Simulation summary

γ-molybdenum monocarbide, neutral B interstitial (B(i)), pure-element reservoirs, 36-atom supercell by PET-OMat-S (machine-learned potential) -> formation enthalpy 1.1 eV